Calculations on Co$_\text{Zr}$ in zirconium diboride [P6/mmm] with optB86b-vdW on r2SCAN geometries (remark: not checked against measurements; may not be converged with the cell's size) yield a heat of solution of cobalt (references: bulk Co and bulk Zr) of 4.73 eV. With r2SCAN, we obtain for P21/c-phase Hf$_{0.5}$Zr$_{0.5}$O$_{2}$ doped with silicon (3.12% of cations) and containing uncompensated oxygen vacancies (3.12% of oxygen sites) (zero pressure, one Zr$_{16}$Hf$_{15}$SiO$_{62}$ SQS) (remark: not checked against measurements) a mean static dielectric constant at fixed strain of 19.7, an average high-frequency dielectric constant ε$_{∞}$ of 5.13, an ε$_{min}$^S (static, smallest principal value) of 15.3, a second-largest principal static permittivity at constant strain of 20.6 and a largest eigenvalue of the static dielectric tensor at fixed strain of 23.3.